Calculated properties

Within r²SCAN, GdGaGe₂O₇ (space group P2₁/c, #14) (absolute temperature 300 K) is found to have a median free path of the heat carriers of 48 nm, a median phonon group velocity (heat-carrying modes) of 3.0 km/s and a median relaxation time τ of the heat carriers of 12 ps.